LAK on r2SCAN geometries run on InGaZnO4 (amorphous, low density, 4.75 g/cm³), In atom (bonded to 5 O; to 6 O without the defect; 2.62 Å from the defect) at an O vacancy holding one H (charge -1; as H on metal; the missing O was bonded to 2 In, 1 Ga and 1 Zn; nearest metals Ga at 1.7 Å, Zn at 2.6 Å, In at 2.6 Å, In at 3.0 Å and Zn at 3.4 Å) (remark: such values missed their lab check, which had only other elements; a learned potential made the glass; it may ionize in a larger cell; metals trap two of the electrons, and in HSE06 such forms are almost never as stable as charge +1; includes a lasting rearrangement of the glass) finished: quadrupole coupling C_Q of ¹¹⁵In = 249 MHz